Calculated properties

P-for-Si substitution at the (011) twin boundary of C54-TiSi2 (0.88 solute atoms nm⁻², cell setting with a shortest and c longest) was studied in r²SCAN (remark: not checked against measurements; the solute's site lies off the boundary plane), where its E_seg at the most stable site vs. the same site type in bulk TiSi2 (negative if bound) equals 0.03 eV.